Q: What does r²SCAN give for GeSc$_2$Te$_4$ in I$\bar{4}$m2 (remark: doubtful: it includes the strain energy of another functional's geometry)?
A: The formation energy is -0.9 eV per atom.

Task: estimate the RPA@r2SCAN result for C$_2$H$_6$Mg in P2$_1$/c.
Answer: formation energy -0.1 eV per atom

Q: What does r2SCAN+rVV10 give for Ba$_2$CoAgN in P4/mmm?
A: The formation energy is -0.4 eV per atom.

Q: What does r²SCAN give for Fe5CoSi2 in P-4m2 (remark: doubtful)?
A: The formation energy is -0.3 eV per atom.

Q: What does GGA-PBEsol give for Co$_6$PdCu in Pmm2?
A: The formation energy is 0.1 eV per atom.

Task: estimate the SCAN result for A15 V3Pd in Pm-3n (remark: doubtful: it includes the strain energy of another functional's geometry).
Answer: formation energy -0.2 eV per atom

Q: What does GGA-PBEsol give for Co$_4$CuAg in P4/mmm?
A: The formation energy is 0.2 eV per atom.

Q: What does LDA give for C$_{18}$H$_{10}$Cl$_2$As$_2$ in P2$_1$/c (remark: doubtful: it includes the strain energy of another functional's geometry)?
A: The formation energy is 0.2 eV per atom.

Q: What does HSE give for Ca2Rh in Pnma?
A: The formation energy is -0.3 eV per atom.

Q: What does HSE give for Ag3NbSeTe3 in Ima2 (Cm order with 42% unlike pairs)?
A: The formation energy is -0.4 eV per atom.

Q: What does LDA give for LiAg$_2$PS$_4$ in I$\bar{4}$2m (remark: doubtful: it includes the strain energy of another functional's geometry)?
A: The formation energy is -0.5 eV per atom.

Task: estimate the GGA-PBEsol result for Ti$_6$Co$_5$Ir in Immm.
Answer: formation energy -0.5 eV per atom